First-principles data

## Hf3Co2Cu2Bi4 (P-4m2)
r2SCAN results
bulk elastic modulus: 103 GPa

## tetragonal OsGe₂ (#123)
PBEsol results
bulk elastic modulus: 155 GPa

## hexagonal LiTiB₄ (#191)
r2SCAN results
bulk elastic modulus: 145 GPa

## cubic WIrGa (#216)
r2SCAN results
bulk elastic modulus: 232 GPa

## orthorhombic Tl₅SrTiVS₈ (#18)
r²SCAN+rVV10 results
bulk elastic modulus: 33 GPa

## monoclinic AgAl₂Ge₂As₅ (#5)
r2SCAN results
bulk elastic modulus: 69 GPa

## cubic Ru₂MnGe (#225)
r2SCAN results
bulk elastic modulus: 237 GPa

## DySi3O (P-3m1)
r²SCAN+rVV10 results
bulk elastic modulus: 110 GPa

## monoclinic Y₂Mo₄O₁₅ (#14)
r2SCAN results
bulk elastic modulus: 47 GPa

## trigonal CaBi₂O₆ (#162)
r²SCAN+rVV10 results
bulk elastic modulus: 95 GPa

## rhombohedral Ga₂SiS (#160)
r2SCAN results
bulk elastic modulus: 66 GPa

## rhombohedral Zr₂Al₄C₅ (#166)
r²SCAN+D4 results
bulk elastic modulus: 196 GPa